According to MACE-MPA-0 (machine-learned potential), trigonal IrNi₃Cu₂ (P-3m1) has an atomic volume of 12 Å³/atom.

According to r²SCAN, a neutral Si-on-Ni antisite in LaNiSiN (P4/nmm) (32-atom cell, from the pure elements) has an E_form of 0.5 eV.

According to r²SCAN, triclinic Sr₄Ca₄Mg₃Ag (P1) (remark: doubtful: the cell and its end members may not have kept one structure) has a ΔE_mix vs. C2/m SrCaAg and C2/m SrCaMg of 8.888 meV per atom.

According to r²SCAN, neutral antisite barium on the strontium sublattice (Ba_Sr) (next to 6 Ba and 6 Sr) in trigonal Ba₂Sr₇ (P-31m) (27 atoms/cell) has an avg. 1NN radial relaxation around the defect (+ outward, − inward) of 0.024 Å and a largest atomic shift in the host crystal of 0.033 Å.

At the BEEF-vdW level, a (100)-oriented tetragonal SrCu₄Ga₄ surface (I4/m) (8.3 Å slab) shows an E_vac − E_F of 4.3 eV.

At the GGA-PBEsol level, a neutral niobium vacancy (V_Nb) (site 7 of 7) in orthorhombic Nb₁₃Rh₃ (Amm2) (32-atom simulation cell, Nb-rich chemical potentials) shows an E_form of 2.9 eV.

At the r²SCAN level, copper on the hafnium site (Cu_Hf) in orthorhombic-II hafnium oxide (with 25% copper) shows an a-axis lattice constant of 5.830 Å, a cell parameter along the b axis of 3.268 Å, a c-axis lattice parameter of 6.257 Å, an average distance from the impurity site to the 9 nearest atoms of 2.316 Å and a change in average atomic volume of -0.094 %.

According to HSE, a (111)-oriented L12 TaRh₃ surface (6.7 Å slab) has a theoretical band-gap energy of 0.0 eV.